{"compound": "H/Si(100)-(2×1) at one H per dimer atom", "system": "reaction Si-H* + hexyne → Si-(hexyne·H)* (hexyne = 3-hexyne), 1.18 nm² surface unit cell", "method": "HSE06-D3(BJ)//r2SCAN+rVV10", "remark": "r2SCAN+rVV10 missed its lab check on barriers; a higher saddle may lie on the way; an unconfirmed saddle", "activation barrier from the adsorbed state [eV]": 1.34, "ΔE‡ relative to the separated reactants [eV]": 0.87}
{"compound": "amorphous SiO2 with 4.1 OH per nm²", "system": "etch step (*O)2SiF2 + HF(g) + iPrOH(g) → (*O)SiF3 + *OH + CH3(CH(CH3)(OH))(g) (HF breaking the Si-O back bond, with iPrOH as the proton's relay; once the site has reacted with 1 HF), at the Si that starts bonded to F at 1.57, F at 1.58, O at 1.60 and O at 1.61 Å, whose 1.61 Å bond breaks, 1.45 nm² cell", "method": "HSE06-D3(BJ)//r2SCAN+rVV10 with a ωB97M-V cluster correction", "remark": "r2SCAN+rVV10 missed its lab check on barriers; one patch of a glass that a learned potential made; one site of one small amorphous model; the surface is metastable, as it has a lower form", "activation energy from the adsorbed state [eV]": 0.49, "saddle-point energy relative to the separated-reactant asymptote [eV]": -0.96, "reverse activation energy relative to the adsorbed products [eV]": 0.31, "overall energy barrier (largest increase from any state to a subsequent one, including desorption) [eV]": 0.87}